Calculated properties

formula	space group	functional	formation energy [eV atom⁻¹]
Co3Au	Pm-3m	DFT (PBEsol)	0.16